Computed values

Formula, Space group, Case, Functional, min. optical phonon freq. at Γ (imag. as negative) [cm-1]
Mg2Cu3SbO6, R-3c, -, MACE-MPA-0+D3(BJ) (machine-learned potential), 45.54
C7H11NO4, P2_1, P = 4 GPa, r2SCAN+D3(BJ), 48.47